Calculated properties

When an O atom (bonded to 2 Ga and 1 Zn; 3.01 Å from the defect) at an O vacancy holding one H (charge -1; as H on metal; the missing O was bonded to 2 In and 1 Ga; nearest metals Zn at 1.7 Å, In at 2.0 Å, In at 2.5 Å, Zn at 3.0 Å and Ga at 3.5 Å) in a-InGaZnO₄ (cooling rate 270 K/ps) is calculated with HSE06 on r2SCAN geometries (remark: such values missed their lab check; a learned potential made the glass; it may ionize in a larger cell; metals trap two of the electrons, and in HSE06 such forms are almost never as stable as charge +1; the sign means little, as η is near 1), the ¹⁷O quadrupolar coupling constant C_Q is 3.24 MHz.